1. CsUTiTe5 [Pmma]: r²SCAN+rVV10 U-projected spin moment magnitude from a calculation with spin-orbit coupling 2.07 μB, Ti-projected spin moment magnitude from a calculation with spin-orbit coupling 0.29 μB
2. IrCu7Zn4 [P-1]: DFT (r2SCAN) DOS at the Fermi level 0.30 per eV per atom
3. Cs2VF4 [I4/mmm]: r²SCAN+U shifted to the HSE06 gap zero-frequency electronic refractive index 1.58, electronic dielectric constant 2.49, refractive index at a wavelength of 589 nm 1.59, optical birefringence (λ → ∞) 0.007, refractive-index anisotropy at 589 nm 0.008, Abbe number 61
4. Li2SrUF8 [I-4]: r²SCAN+U ΔH_f -3.8 eV per atom
5. GeP [P-3m1]: r²SCAN+rVV10 resistivity × MFP, worst axis 37.4 ×10⁻¹⁶ Ω m²
6. Nb2FeNiSn2 [I-42d]: DFT (r2SCAN) electron occupation of the 4d subshell per niobium atom 4.3, Nb 4d-band center vs. VBM (occupied states) -2.04 eV, electron occupation of the 3d subshell per iron atom 7.0, Fe 3d-band center vs. VBM (occupied states) -1.27 eV, electron occupation of the 3d subshell per nickel atom 8.8, Ni 3d-band center vs. VBM (occupied states) -2.37 eV
7. Ca2Y2In3 [R-3m]: DFT (r2SCAN) real part of the relative permittivity at 633 nm -2.5, imaginary part of the dielectric function at 633 nm 18
8. MoRhCu [Imm2]: DFT (r2SCAN) free-carrier plasma energy without interband screening 5.51 eV, lowest of the three principal unscreened plasma energies 4.19 eV, lowest plasmon energy 11.91 eV, solar absorptance of an opaque sample 37 %, T_vis of a 10 nm film 13 %, spectral width of the indefinite-permittivity range 0.00 eV
9. AgNpO2(SeO3) [P-1]: DFT (r2SCAN) stiffness matrix element C44 14.4 GPa, stiffness matrix element C55 16.7 GPa, stiffness matrix element C66 21.9 GPa, stiffness matrix element C14 -1.5 GPa, stiffness matrix element C15 6.3 GPa, stiffness matrix element C16 -2.7 GPa
10. Pd6Ag3Sb [P21/m]: DFT (r2SCAN) resistivity × MFP, worst axis 24.6 ×10⁻¹⁶ Ω m²
11. Ca2Ni2Zn15 [R-3m]: DFT (r2SCAN) electron occupation of the 3d subshell per nickel atom 9.1, DOS-weighted average of E − E_F over occupied Ni 3d states -1.49 eV, electron occupation of the 3d subshell per zinc atom 10, DOS-weighted average of E − E_F over occupied Zn 3d states -7.76 eV
12. Ca2LaPaO6 [R3]: DFT (r2SCAN) band gap E_g neglecting spin-orbit coupling (r2SCAN) 3.86 eV
13. Sr2RhPt3Bi4 [P-4m2]: r²SCAN+rVV10 ΔH_f -0.6 eV per atom
14. Pd8Ga2B [C2/m]: DFT (r2SCAN) average Bader volume of Pd 15.7 Å3, average Bader volume of Ga 11.5 Å3, average Bader volume of B 7.2 Å3
15. β-ThSi2: DFT (r2SCAN) free-carrier plasma energy without interband screening 5.54 eV, lowest of the three principal unscreened plasma energies 4.39 eV, lowest plasmon energy 15.60 eV, plasmonic quality factor −ε_1/ε_2 at 633 nm 0.84, solar absorptance of an opaque sample 31 %, T_vis of a 10 nm film 27 %
16. KSr2BiF8 [I4/mmm]: DFT (r2SCAN) average K Bader charge 0.89 e, average Sr Bader charge 1.73 e, average Bi Bader charge 2.27 e, average F Bader charge -0.83 e
17. C14H10Cl3NO4 [C2]: r²SCAN+rVV10 calculated band gap 3.4 eV
18. LiBaAlP2 [C2/m]: DFT (r2SCAN) distance to the convex hull 0.0 meV per atom, atomization energy per atom 3.86 eV per atom, ρ_calc 3.48 g/cm³
19. In2GaBi [P21/m]: r²SCAN+rVV10 Im ε_inter at ħω = 0.5 eV 184, Im ε_inter at ħω = 0.75 eV 110, Im ε_inter at ħω = 1 eV 79, Im ε_inter at ħω = 1.25 eV 56, Im ε_inter at ħω = 1.5 eV 39, Im ε_inter at ħω = 2 eV 22
20. Ti2FeIr2AgAl2 [P-4m2]: DFT (r2SCAN) net spin moment 0.0 μB per atom
21. ScPd4Au3 [I4/mmm]: DFT (r2SCAN) real part of the relative permittivity at 633 nm -4.0, imaginary part of the dielectric function at 633 nm 25
22. Tl2TcCl4F2 [C2/m]: r²SCAN+rVV10 average Bader volume of Tl 28.3 Å3, average Bader volume of Tc 11.6 Å3, average Bader volume of Cl 26.1 Å3, average Bader volume of F 14.9 Å3
23. CaCoB [P4/nmm]: r²SCAN+rVV10 Im ε_inter at ħω = 0.5 eV 57, Im ε_inter at ħω = 0.75 eV 40, Im ε_inter at ħω = 1 eV 32, Im ε_inter at ħω = 1.25 eV 16, Im ε_inter at ħω = 1.5 eV 12, Im ε_inter at ħω = 2 eV 9.7
24. C5H8Cl3MnNO [P21/c]: r²SCAN+rVV10 effective electron mass in the b direction 5.9 m_0